Within r²SCAN, an O atom (bonded to 2 In and 1 Ga; 3.33 Å from the defect) at an O vacancy holding one H (charge +1; as H on metal; the missing O was bonded to 1 In and 2 Ga; nearest metals Ga at 1.6 Å, In at 2.1 Å, Ga at 2.1 Å, In at 3.5 Å and Ga at 3.7 Å) in non-crystalline In-Ga oxide of metal composition In:Ga = 1:1 (remark: such values missed their lab check; a learned potential made the glass) is found to have a quadrupole coupling C_Q of ¹⁷O of 3.84 MHz and a field-gradient asymmetry η of 0.73.